{"formula": "orthorhombic CaGe2S4", "sg": "Pnma, orthorhombic", "xc": "r2SCAN meta-GGA", "m*_h,a [mₑ]": 0.69, "m_h* along c [mₑ]": 1.2, "effective mass of holes in the b direction [mₑ]": 3.8}